NiAuSn (#139) by HSE12s → V/N 17.2 Å^3/atom